First-principles data

Calculations on a substitutional Ti impurity at the Al site in aluminium nitride (charge -1, spin 1, about C3v symmetry, nucleus: Al with 4 N at 1.84 to 1.92 Å, 3.22 Å from the atom with the most spin, mean of 3 alike) with HSE06 yield a quadrupole coupling eQVzz/h of ²⁷Al of -5.40 MHz, a field-gradient asymmetry η of 0.57, a net spin on the atom (in its Voronoi cell) of 0.011 electrons, a net s spin on the atom (in its PAW sphere) of 0.001 electrons, a net p spin on the atom (in its PAW sphere) of 0.002 electrons and a net d spin on the atom (in its PAW sphere) of 0.002 electrons.
Calculations on the surface step HCl_ads → Cl_ads + H_ads on Mo$_{3}$Si(110) (Si-terminated) with 11.8 N per nm² preadsorbed (cell cross-section 1.35 nm^2) with harmonic transition-state theory on optB88-vdW//rev-vdW-DF2 (remark: the same calculation in rev-vdW-DF2 missed its lab check on clean surfaces' barriers; the surface itself rearranges; the layer rearranges into a lower form than its reference; an adsorbed state may be short-lived; the layer has a lower arrangement that the search missed; counts from the reactant's rearranged layer; the top may be too high, as its layer is in a higher form than the reactant's; may include a further rebuilding of the surface; the barrier may be far too high, as the top wasn't joined to the reactant; no saddle, as the path falls straight to the products) yield a log10 of the forward rate constant in s⁻¹ (200 °C) of 7.6, a log10 of the forward rate constant in s⁻¹ (300 °C) of 8.5 and a log10 of the forward rate constant in s⁻¹ (400 °C) of 9.1.
Calculations on an ordered monolayer of the thiol C11H25NS (R-SH → RS* + ½ H2, R = 11-aminoundecyl) on clean cobalt (0001) surface (Γ = 3.81 molecules nm⁻², 1/cell) with optB88-vdW on rev-vdW-DF2 geometries (remark: not checked against measurements; noisy by about 0.05 eV) yield a work function of the uncoated surface of 5.23 eV.
Calculations on MoF$_{5}$* dissociation to MoF$_{4}$* + F* over F-precovered (14.5 nm⁻²), Si-terminated tetragonal MoSi$_{2}$(112) (cell cross-section 1.24 nm^2) with rev-vdW-DF2 (remark: this method missed its lab check on clean surfaces' barriers; the surface itself rearranges; the layer rearranges into a lower form than its reference; an adsorbed state may be short-lived; it may split as it lands; the layer has a lower arrangement that the search missed; counts from the reactant's rearranged layer; the top may be too high, as its layer is in a higher form than the reactant's; may include a further rebuilding of the surface) yield an activation barrier from the adsorbed reactant of 1.60 eV.
With HSEsol, we obtain for a pair made of a substitutional Cl impurity at the O site and a substitutional Zn impurity at the Ga site in beta-gallium sesquioxide (C2/m) (most favourable atomic arrangement for each defect charge) (remark: not checked against measurements) a lowest principal value of the elastic dipole (positive if it expands the crystal) (charge 0) of 10.6 eV, a middle principal value of the elastic dipole (positive if it expands the crystal) (charge 0) of 13.5 eV and a highest principal value of the elastic dipole (positive if it expands the crystal) (charge 0) of 14.4 eV.
Calculations on the reaction Ru(cymene)(tmm)* → Ru(tmm)* + cymene* on Ru(0001) precovered with 10.1 H per nm² (1.59 nm² cell, cymene: p-cymene, tmm: trimethylenemethane) with rev-vdW-DF2 (remark: this method missed its lab check on clean surfaces' barriers; the search may have missed a lower arrangement of the layer; DFT didn't follow the whole path) yield an activation barrier from the adsorbed reactant of 1.05 eV.
With optB88-vdW//rev-vdW-DF2, we obtain for Al(CH$_{3}$)$_{3}$F* on Pt(111) (remark: the same calculation in rev-vdW-DF2 missed its lab check; a bond is so stretched that an adsorbate may be little more than its pieces) a formation energy (against Al(s), CH4(g), HF(g) and H2(g)) of -1.81 eV.
With r2SCAN+rVV10, we obtain for monoclinic HfO$_{2}$, space group P21/c, with Al on 12.5% and Mo on 6.25% of cation sites (fully relaxed, single Hf$_{26}$Al$_{4}$Mo$_{2}$O$_{64}$ SQS) a monoclinic angle of 98.6 degrees and a volume per cation site of 33.58 Å³.
Calculations on a substitutional Pt impurity at the Hf site in hafnium zirconate (Pc) (polar orthorhombic phase, Hf and Zr in alternate (001) planes, charge -1, spin 1/2, about C1 symmetry, nucleus: O with 1 Pt at 2.07 Å, 2 Zr at 2.18 to 2.27 Å and 1 Hf at 2.26 Å, 2.07 Å from the atom with the most spin) with HSE06 yield a net p spin on the atom (in its PAW sphere) of 0.008 electrons.
With PBEsol, we obtain for a single Ag adatom at a B step (with a triangular microfacet) of Rh(111) a distance to the nearest Rh atom (at the step's foot) of 2.72 Å, a Bader charge (at the step's foot) of 0.08 e and a magnitude of its Hirshfeld spin moment (at the step's foot) of 0.00 μB.
With r2SCAN + T-matrix, we obtain for a Te substitutional in germanium (net charge: +1, unpaired electrons: 1) (remark: not checked against measurements; leaves out scattering by the defect's spin or reorientation; sensitive to a small gap between the defect's levels) a lowest resonant phonon-scattering frequency (sharp or broad, from the scattering phase shifts) of 4.8 THz.
With r²SCAN, we obtain for phosphorus trapped by the nickel vacancy in dinickel silicide (Pnma) (most stable of the nonequivalent Ni vacancy sites) (remark: not checked against measurements; the lowest interstitial has a host atom off its site, which may take a high barrier to reach; in the undisturbed crystal it would dissolve less, bind to vacancies more strongly and perhaps move faster; includes the vacancy's move to another kind of site) a log10 of the vacancies per host atom needed to trap half of the P (100 °C) of -33.6, a log10 of the vacancies per host atom needed to trap half of the P (400 °C) of -18.9 and a log10 of the vacancies per host atom needed to trap half of the P (800 °C) of -12.1.
Calculations on the reaction Al(C2H5)3* → Al(C2H5)2* + C2H5* on Al-terminated Al3Ta(110) precovered with 5.0 I per nm² (1.4 nm² cell) with harmonic transition-state theory on r2SCAN+rVV10//rev-vdW-DF2 (remark: the same calculation in rev-vdW-DF2 missed its lab check on clean surfaces' barriers; the saddle has no imaginary mode on a rigid slab; any barrier to entering the layer is left out; may be too fast, as any rise to the separated fragments isn't counted) yield a log10 of the reaction probability per collision from the gas (300 °C, if the layer doesn't block it) of -1.9.
Calculations on interstitial S diffusion in dititanium nitride (P4$_{2}$/mnm) (resting state: S_N + kicked-out N) with r²SCAN (remark: not checked against measurements; the lowest interstitial has a host atom off its site, which may take a high barrier to reach; in the undisturbed crystal it would dissolve less, bind to vacancies more strongly and perhaps move faster; reaching this path from the most stable site may cost more) yield a migration barrier for diffusion in three dimensions (without zero-point energy) of 2.83 eV and a migration barrier for diffusion in three dimensions (with zero-point energy) of 2.81 eV.
With r2SCAN+rVV10, we obtain for the band of the bend of SiH bonded to three Si (4 modes per cell) at the reacting site after the step Si-H* + CoCp2 → Si-C5H5* + CoH(C5H5) on hydrogen-terminated silicon (100)-(2×1) with one hydrogen atom at each end of every dimer (supercell cross-section 1.2 nm²) (remark: the product may have lower forms) a harmonic wavenumber (intensity-weighted mean) of 627 cm-1 and a harmonic wavenumber with D in place of H of 461 cm-1.
With HSE06, we obtain for Ba on Hf's site next to Nb on Hf's site in monoclinic HfO2 (P21/c) (charge 0, spin 1/2, about C1 symmetry, nucleus: O with 3 Hf at 2.05 to 2.12 Å, 2.66 Å from the atom with the most spin) (remark: this charge is never the stable one) an isotropic ¹⁷O hyperfine coupling a of -6.08 MHz, an axial ¹⁷O hyperfine coupling b (A∥ = a + 2b) of -4.02 MHz, a quadrupole coupling eQVzz/h of ¹⁷O of -0.70 MHz, a field-gradient asymmetry η of 0.72, a net spin on the atom (in its Voronoi cell) of 0.022 electrons and a net s spin on the atom (in its PAW sphere) of 0.001 electrons.